Simulation summary

thermal ALD of Ni on Ni(111) from Ni(Me-amd)2, then H2O2, doses: 10 Pa for 2 s then 100 Pa for 10 s, with 5 s purges, Me-amd: N,N'-dimethylacetamidinate; a mean-field microkinetic model on r2SCAN+rVV10//rev-vdW-DF2 (worse than guessing on published processes) (remark: this model missed its lab check; the model has no sink for the precursor's carbon, so any that stays limits growth; no growth of Ni, with solid C favoured; that may be false, as this functional puts deposition too far uphill); net Ni growth per cycle (100 °C) 0.00 atoms/nm²; net Ni growth per cycle (200 °C) 0.00 atoms/nm²